r2SCAN+rVV10 gives orthorhombic BeSiN₂(010) grown on rhombohedral RbLaSe₂(0001) a work per unit area to separate the interface into two free surfaces of 0.19 J m⁻², a shortest interatomic distance across the interface of 3.16 Å and an interface dipole Δ of 0.59 eV.